[r2SCAN+rVV10] ordered Sb2Te0.5Se2.5 (space group Cm) (remark: doubtful: it includes the strain energy of another functional's geometry): energy of mixing from Sb2Te3 and Sb2Se3 in the R-3m structure = -2.323 meV/atom